DFT results

Calculations on the decomposition of Ni(CH₂CHCH₂)₂* to Ni(CH₂CHCH₂)* + CH₂CHCH₂* on the (111) face of NiSi terminated by both nickel and silicon and carrying 7.8 Ni adatoms per square nanometer (1.16 nm² surface supercell) with rev-vdW-DF2 (remark: the barrier may be far too high, as the path may not begin at the reactant's lowest pose) yield a Ni-C distance in the transition state (breaking bond) of 2.24 Å, a magnitude of the transition state's imaginary frequency (rigid slab) of 73 cm-1, a net Bader charge on the adsorbate in the transition state of -0.65 e and a zero-point correction to the forward barrier of -0.06 eV.
With rev-vdW-DF2, we obtain for the reaction Ni(CO)4* → Ni(CO)3* + CO* on Si-terminated NiSi2(111) precovered with 5.2 CH3 per nm² (1.15 nm² cell) a Ni-C distance in the transition state (breaking bond) of 2.37 Å, a magnitude of the transition state's imaginary frequency (rigid slab) of 105 cm-1, a net Bader charge on the adsorbate in the transition state of -1.83 e and a zero-point correction to the forward barrier of -0.05 eV.
Calculations on the reaction NiCp(NO)* → Ni(NO)* + (Cp)* on Ni-terminated δ-Ni2Si(100) (axes b < a < c) precovered with 4.8 I per nm² (1.05 nm² cell) with rev-vdW-DF2 (remark: the saddle has no imaginary mode on a rigid slab) yield a Ni-C distance in the transition state (breaking bond) of 2.98 Å, a net Bader charge on the adsorbate in the transition state of -0.35 e and a zero-point correction to the forward barrier of 0.00 eV.